At the DFT-r2SCAN level, hafnium(III) nitride in P63/mmc (-3% equibiaxial strain in (0001)) shows a lowest optical phonon at the zone centre (negative if imaginary) of 137.6 cm⁻¹.
At the PET-MAD-S 1.6 (machine-learned potential) level, MgHg7S6Se2 in P3m1 shows a lowest optical phonon at the zone centre (negative if imaginary) of 13.05 cm⁻¹.